Simulation summary

In4NPAs2 (P-42m), Si substitutional on As, 1 out of 8
functional: HSE06
electronic DOS in a window of about ±0.4 eV centered on the Fermi energy: 0.129 states/eV per atom

fluorite-type platinum dialuminide (Fm-3m), Cr substitutional on Pt, 1 out of 8
functional: LAK
electronic DOS in a window of about ±0.4 eV centered on the Fermi energy: 0.412 states/eV per atom
DOS spin polarization near EF: -7.22 %
cell spin magnetic moment: 4.74 Bohr magnetons
max. atomic spin moment ms: 3.909 Bohr magnetons

ordered Fe3Ga0.2Al0.8 (P4/mmm), Os substitutional on Fe (site 3 of 6), doped with 6.67% osmium
functional: optB88-vdW
electronic DOS in a window of about ±0.4 eV centered on the Fermi energy: 0.793 states/eV per atom
DOS spin polarization near EF: -29.23 %
cell spin magnetic moment: 32.3 Bohr magnetons
max. atomic spin moment ms: 2.321 Bohr magnetons

Ag12InAl3 (P4/mmm)
functional: r2SCAN
remark: doubtful
electronic DOS in a window of about ±0.4 eV centered on the Fermi energy: 0.305 states/eV per atom